Calculated properties

clean β-Si3N4(0001) surface, surface N atom (bonded to 2 Si, and to W of the adsorbate; 0.2 Å below the adsorbate-free surface's top heavy atom) beside the adsorbed product of the step WF5* → WF4* + F* (earlier: WF6 dissociates at its bond to F), adsorbed at a surface density of 0.67 × 10¹⁴ per cm² | r²SCAN on r²SCAN+rVV10 geometries (remark: the surface is metastable, as it has a lower form; the product may have lower forms) | N Bader charge (ground state) -1.77 e
clean TiN(100), N atom (in C9H24N3Zr; bonded to 2 C and Zr) of the adsorbed product of the step Zr(NEtMe)4 → Zr(NEtMe)3* + NEtMe*, adsorbed at a surface density of 0.86 × 10¹⁴ per cm² | r²SCAN on r²SCAN+rVV10 geometries (remark: the product may have lower forms; the hole is probably overscreened in this small cell) | Q_Bader of N (final state, incl. core-hole charge) -1.20 e | gain in QTAIM electron population of the adsorbate due to the core hole (exaggerates the charge transfer) 0.75
wurtzite GaN, hydrogen in an interstitial position complexed with beryllium incorporated on the gallium sublattice, charge 0, atom: N with 1 Be at 1.70 Å and 3 Ga at 1.95 to 1.97 Å, 1.7 Å from the defect | r2SCAN | net Bader charge on N in the ground state -1.79 e | change in N Bader charge relative to the perfect crystal -0.18 e
amorphous InGaZnO4 bearing 6.9 OH groups per square nanometer, N atom (in C5H14NOSn; bonded to 2 C and Sn, and to Ga of the surface) of the adsorbed product of the step O-Sn(iPr)(NMe2)2* + H2O → O-Sn(iPr)(NMe2)(OH)* + HNMe2 (earlier: Sn(iPr)(NMe2)3 binds at O-H and loses NMe2 as HNMe2), adsorbed at a surface density of 0.86 × 10¹⁴ per cm² | r²SCAN on r²SCAN+rVV10 geometries (remark: one small patch, and a learned potential made the glass; the surface is metastable, as it has a lower form; the product may have lower forms) | N Bader charge (ground state) -1.27 e | Q_Bader of N (final state, incl. core-hole charge) -1.20 e | gain in QTAIM electron population of the adsorbate due to the core hole (exaggerates the charge transfer) 0.27
hexagonal La2O3(0001) hydroxylated to 10.0 OH groups/nm², N atom (in C12H29N3Ta; bonded to 2 C and Ta; one of 2 alike) of the adsorbed product of the step O-H* + Ta(NtBu)(NEt2)3 → O-Ta(NtBu)(NEt2)2* + HNEt2, adsorbed at a surface density of 0.83 × 10¹⁴ per cm² | r²SCAN on r²SCAN+rVV10 geometries (remark: one of several forms of this termination; the surface is metastable, as it has a lower form; the product may have lower forms; a little less sure, as it converged slowly) | Q_Bader of N (final state, incl. core-hole charge) -1.18 e | gain in QTAIM electron population of the adsorbate due to the core hole (exaggerates the charge transfer) 0.17
hydroxyl-terminated bixbyite In2O3(111) with 3.4 bridging OH groups per square nanometer, N atom (in C6H18N3Ti; bonded to 2 C and Ti, and to In of the surface; one of 2 alike) of the adsorbed product of the step O-H* + Ti(NMe2)4 → O-Ti(NMe2)3* + HNMe2, adsorbed at a surface density of 0.56 × 10¹⁴ per cm² | r²SCAN on r²SCAN+rVV10 geometries (remark: the product may have lower forms) | N Bader charge (ground state) -1.26 e | Q_Bader of N (final state, incl. core-hole charge) -1.20 e | gain in QTAIM electron population of the adsorbate due to the core hole (exaggerates the charge transfer) 0.26 | highest minus lowest initial-state N 1s core-level shift (CLS) among like atoms 0.24 eV
amorphous Al2O3 bearing 7.2 OH groups per square nanometer, N atom (bonded to 2 C and Si, and to Al of the surface) of intact adsorbed SiH2(NEt2)2, adsorbed at a surface density of 0.45 × 10¹⁴ per cm² | r²SCAN on r²SCAN+rVV10 geometries (remark: one small patch, and a learned potential made the glass; the surface is metastable, as it has a lower form) | N Bader charge (ground state) -1.56 e | Q_Bader of N (final state, incl. core-hole charge) -1.35 e | gain in QTAIM electron population of the adsorbate due to the core hole (exaggerates the charge transfer) 0.12
zinc-blende ZnSe in F-43m, nitrogen incorporated on the selenium sublattice complexed with aluminum incorporated on the zinc sublattice, charge 0, atom: N with 1 Al at 1.85 Å and 3 Zn at 2.02 Å, part of the defect | r2SCAN | net Bader charge on N in the ground state -1.76 e
m-HfO2, lithium in an interstitial position complexed with nitrogen incorporated on the oxygen sublattice, charge 0, on the O site with 4 Hf at 2.14 to 2.25 Å, atom: N with 1 Li at 2.09 Å, 4 Hf at 2.14 to 2.22 Å and 3 O at 2.61 to 2.68 Å, part of the defect | r2SCAN | net Bader charge on N in the ground state -1.75 e
Ag in Fm-3m, N_{i} migration, at the highest-energy saddle point for 3D diffusion, N coordinated by 4 Ag | r2SCAN | net Bader charge of nitrogen -0.91 e | Bader atomic volume of nitrogen 10.8 Å3
sinoite (Si2N2O), vanadium incorporated on the silicon sublattice, charge +1, atom: N with 2 Si at 1.76 Å and 1 V at 1.77 Å, 1.8 Å from the defect | r2SCAN | net Bader charge on N in the ground state -1.84 e | change in N Bader charge relative to the perfect crystal 0.47 e
α-cristobalite SiO2(101) with 4.9 Q³ silanols/nm², N atom (in C8H19HfN2O2; bonded to 2 C and Hf; one of 2 alike) of the adsorbed product of the step O-Hf(NEtMe)3* + AcOH → O-Hf(NEtMe)2(OAc)* + HNEtMe (earlier: Hf(NEtMe)4 binds at O-H and loses NEtMe as HNEtMe), adsorbed at a surface density of 0.61 × 10¹⁴ per cm² | r²SCAN on r²SCAN+rVV10 geometries (remark: the product may have lower forms) | N Bader charge (ground state) -1.30 e | Q_Bader of N (final state, incl. core-hole charge) -1.20 e | gain in QTAIM electron population of the adsorbate due to the core hole (exaggerates the charge transfer) 0.11